Computed values

When the ligand redistribution RuHF$_4$(g) + AlH$_3$(g) → RuH$_2$F$_3$(g) + AlH$_2$F(g) is calculated with ωB97X-D3(BJ), the r(Ru–F) of the reacting bond in the first reactant is 1.83 Å, the Mayer's bond order for the reacting ruthenium-fluorine bond in the first-listed reactant is 0.88, the Hirshfeld partial charge on the Ru atom of the first reactant is 0.88 e, the Al–H bond length (reacting bond, second reactant) is 1.59 Å, the BO_Mayer(Al–H) of the reacting bond in reactant 2 is 0.95 and the Hirshfeld charge on Al in the second reactant is 0.49 e.
When the pre-reactive complex in the gas-phase reaction of RuF5 with (CH3)3CNH2 forming Ru((CH3)3CNH)F4 and HF (quartet) is calculated with ωB97X-D3(BJ), the interatomic distance R(Ru-F) for the bond cleaved during the reaction is 1.85 Å, the Mayer bond index of the Ru-F bond that the reaction cleaves is 0.86, the interatomic distance R(H-N) for the bond cleaved during the reaction is 1.02 Å, the Mayer bond index of the H-N bond that the reaction cleaves is 0.94, the Ru-N internuclear distance for the bond formed in going from reactants to products is 2.11 Å and the Mayer bond order of the Ru–N bond formed in the reaction is 0.59.